Calculated properties

Crystal & Space group & System & Theory & Mean electron mass [electron masses] \\
\hline
rhombohedral carborundum & R3m & atomically thin sheet, thickness 1 layer & HISS & 0.36 \\